{"formula": "MgPd2Sn2", "sg": "Pmmn", "case": "(010) surface", "xc": "learned potential, on a structure that it relaxed and DFT didn't", "E_ads(H) from an ML potential on its own relaxed geometry without DFT relaxation [eV]": -0.28}